[DFT (r2SCAN)] Ca6Bi2ON (space group Fm-3m): average partial charge on calcium by Bader partitioning = 1.35 e, average partial charge on bismuth by Bader partitioning = -2.22 e, average partial charge on oxygen by Bader partitioning = -1.58 e, average partial charge on nitrogen by Bader partitioning = -2.05 e